DFT (r2SCAN) predicts that La2SiO5 [P21/c] has a strongest Raman line of 321 cm-1, a strongest Raman line percent of area of 10, a strongest Raman line efficiency of 37 ×10⁻⁹ per cm per sr, a total Raman efficiency of 380 ×10⁻⁹ per cm per sr and a mean electronic permittivity of 3.63. DFT (r2SCAN) predicts that NaSi₂O₄(OH)·H₂O [Fdd2] has a strongest Raman line of 2524 cm-1, a strongest Raman line percent of area of 17, a strongest Raman line efficiency of 25 ×10⁻⁹ per cm per sr, a total Raman efficiency of 150 ×10⁻⁹ per cm per sr and a mean electronic permittivity of 2.29. DFT (r2SCAN) gives BaGaON [Pca2₁] a strongest Raman line of 122 cm-1, a strongest Raman line percent of area of 16, a strongest Raman line efficiency of 89 ×10⁻⁹ per cm per sr, a total Raman efficiency of 560 ×10⁻⁹ per cm per sr and a mean electronic permittivity of 4.68. DFT (r2SCAN) predicts that Zn₃O(SO₄)₂ [P2₁/m] has a strongest Raman line of 1027 cm-1, a strongest Raman line percent of area of 39, a strongest Raman line efficiency of 94 ×10⁻⁹ per cm per sr, a total Raman efficiency of 240 ×10⁻⁹ per cm per sr and a mean electronic permittivity of 2.81.